Simulation summary

## ReVS4, free-standing 2D crystal, on the lattice of MoReS4
DFT-PBEsol results
mean nearest-neighbour distance: 2.343 Å
thickness t measured between outermost atomic centres: 3.029 Å
mean distance between the vanadium site and the 6 closest atoms: 2.339 Å

## CoLi2Cl4 [Cmmm, No. 65], +1.6% uniaxial strain along [100], other dimensions held
DFT-PBEsol results
mean nearest-neighbour distance: 2.437 Å

## β-TaNO [P21/c], +1.6% biaxial strain in the (010) plane, other dimensions held
DFT (LDA) results
mean nearest-neighbour distance: 2.026 Å
minimum first-shell coordination distance d_min of N: 2.055 Å
longest center-to-vertex distance in the N coordination polyhedron: 2.172 Å

## Ni2BaPAs [P4mm, No. 99], +1.6% uniaxial strain along [110], other dimensions held
DFT-PBE results
mean nearest-neighbour distance: 2.529 Å
minimum first-shell coordination distance d_min of Ba: 3.336 Å
longest center-to-vertex distance in the Ba coordination polyhedron: 3.998 Å

## CuPt-ordered In0.5Ga0.5P, +1.5% uniaxial strain along [0001], other dimensions held
DFT-PBEsol results
mean nearest-neighbour distance: 2.417 Å
minimum first-shell coordination distance d_min of Ga: 2.368 Å
longest center-to-vertex distance in the Ga coordination polyhedron: 2.428 Å

## AgMo [Cmmm, No. 65], +2.25% shear strain between [010] and [100]
DFT-PBEsol results
mean nearest-neighbour distance: 2.602 Å
minimum first-shell coordination distance d_min of Mo: 2.602 Å
longest center-to-vertex distance in the Mo coordination polyhedron: 3.346 Å

## In2Ga2Sr [Imm2, No. 44], -2.4% biaxial strain in the (010) plane, other dimensions held
DFT-PBE results
mean nearest-neighbour distance: 2.830 Å
minimum first-shell coordination distance d_min of In: 2.631 Å
longest center-to-vertex distance in the In coordination polyhedron: 2.888 Å

## Ga4Se3S, sheet
DFT-r2SCAN results
mean nearest-neighbour distance: 2.413 Å
thickness t measured between outermost atomic centres: 4.797 Å
lattice parameter along the a axis: 3.724 Å
unit-cell parameter b: 6.445 Å
mean distance between the gallium site and the 4 closest atoms: 2.434 Å

## NbBiSr2O6 [Pmm2, No. 25], on the lattice of Ba2BiNbO6
DFT-PBEsol results
mean nearest-neighbour distance: 2.088 Å
mean distance between the strontium site and the 8 closest atoms: 2.795 Å

## AlCu2Ag2 [R3m, No. 160], +3.6% uniaxial strain along [0001], other dimensions held
DFT-PBEsol results
mean nearest-neighbour distance: 2.639 Å
minimum first-shell coordination distance d_min of Al: 2.588 Å
longest center-to-vertex distance in the Al coordination polyhedron: 2.841 Å

## kagome Sn6Mn6Lu, +2% biaxial strain in the (0001) plane, other dimensions held
DFT-PBE results
mean nearest-neighbour distance: 2.779 Å
minimum first-shell coordination distance d_min of Lu: 2.976 Å
longest center-to-vertex distance in the Lu coordination polyhedron: 3.550 Å

## Zr2BiNaO6 [P4mm, No. 99]
DFT-PBE results
mean nearest-neighbour distance: 2.116 Å
lattice parameter along the a axis: 5.857 Å
cell length c: 4.301 Å
average distance from the Zr site to the atoms in its nearest-neighbour shell: 1.952 Å

## wurtzite AlN [P63mc], -2.4% biaxial strain in the (10-10) plane, other dimensions held
DFT-PBE results
mean nearest-neighbour distance: 1.873 Å
minimum first-shell coordination distance d_min of N: 1.873 Å
longest center-to-vertex distance in the N coordination polyhedron: 1.884 Å

## WSnLi2Se6 [R3, No. 146], on the lattice of Li2SnWS6
DFT-PBEsol results
mean nearest-neighbour distance: 2.470 Å
average distance from the Se site to the atoms in its nearest-neighbour shell: 2.536 Å

## PtTiSe4 [P21/m, No. 11], on the lattice of SnPtSe4
rev-vdW-DF2 results
mean nearest-neighbour distance: 2.554 Å
mean distance between the titanium site and the 6 closest atoms: 2.617 Å

## Cu3Co [Cmmm, No. 65], +3% uniaxial strain along [100], other dimensions held
DFT-PBEsol results
mean nearest-neighbour distance: 2.452 Å
minimum first-shell coordination distance d_min of Cu: 2.452 Å
longest center-to-vertex distance in the Cu coordination polyhedron: 2.602 Å

## KBr [Pm-3m]
DFT-PBEsol results
remark: doubtful
mean nearest-neighbour distance: 3.404 Å
mean distance between the potassium site and the 8 closest atoms: 3.404 Å

## chalcopyrite GaCuSe2, +1% uniaxial strain along [110], other dimensions held
DFT-PBEsol results
mean nearest-neighbour distance: 2.400 Å
minimum first-shell coordination distance d_min of Ga: 2.438 Å
longest center-to-vertex distance in the Ga coordination polyhedron: 2.444 Å

## TiCo6SiGe5 [P6mm, No. 183], +1.5% uniaxial strain along [0001], other dimensions held
DFT-PBEsol results
mean nearest-neighbour distance: 2.431 Å
minimum first-shell coordination distance d_min of Si: 2.535 Å
longest center-to-vertex distance in the Si coordination polyhedron: 2.571 Å

## Zr2CN [P4/mmm, No. 123], +2.4% biaxial strain in the (001) plane, other dimensions held
DFT-PBE results
mean nearest-neighbour distance: 2.325 Å
minimum first-shell coordination distance d_min of N: 2.325 Å
longest center-to-vertex distance in the N coordination polyhedron: 2.383 Å

## ordered In0.75Ga0.25As0.75Sb0.25 [Pmm2, No. 25], on the lattice of In3GaP3Sb
DFT-PBEsol results
mean nearest-neighbour distance: 2.510 Å
mean distance between the arsenic site and the 4 closest atoms: 2.521 Å

## GePb3C3Sn [Pmm2], -2.25% uniaxial strain along [100], other dimensions held
DFT-r2SCAN results
mean nearest-neighbour distance: 2.314 Å
minimum first-shell coordination distance d_min of Sn: 2.214 Å
longest center-to-vertex distance in the Sn coordination polyhedron: 2.225 Å

## InF2, free-standing 2D crystal
DFT-PBE results
mean nearest-neighbour distance: 2.349 Å
thickness t measured between outermost atomic centres: 1.987 Å
mean distance between the indium site and the 4 closest atoms: 2.349 Å

## ordered W0.5Mo0.5SSe [P-6m2, No. 187], +1% biaxial strain in the (0001) plane, other dimensions held
PBE+D3(BJ) results
mean nearest-neighbour distance: 2.474 Å
minimum first-shell coordination distance d_min of S: 2.428 Å
longest center-to-vertex distance in the S coordination polyhedron: 2.428 Å